Simulation summary

According to r2SCAN, rhombohedral CSi3O8 (R3m) has a calculated E_g of 5.72 eV.